First-principles data

Formula & Space group & Method & Density of electronic states at ε$_F$ [per eV per atom] \\
\hline
La6Si2SbTe3 & C2/m & r²SCAN+rVV10 & 0.24 \\
Ca3Rh4P4 & I-43m & r2SCAN & 0.60 \\
WGa12Al6 & R-3 & r2SCAN & 0.33 \\
Ni$_3$MnLa$_2$P$_4$ & P$\bar{4}$m2, No. 115 & r2SCAN & 0.34 \\
Cu$_8$Pt$_3$ & C2/m, No. 12 & r2SCAN & 0.30 \\
InNi$_4$Sb & Cmcm, No. 63 & r2SCAN & 0.55 \\
CuFe$_8$Zr$_3$ & R3m, No. 160 & r2SCAN & 0.70 \\
In$_2$MgY & P4/mmm, No. 123 & r2SCAN & 0.29 \\